DFT results

Q: What does rev-vdW-DF2 give for CH3N(CH2)CH3* on Al/Cu-terminated η2-CuAl(001), Miller indices in the b < c < a setting?
A: The closest C(ads)–Al(surf) contact is 2.06 Å, the closest N(ads)–Al(surf) contact is 2.12 Å and the largest C-N bond length inside the adsorbate is 1.52 Å.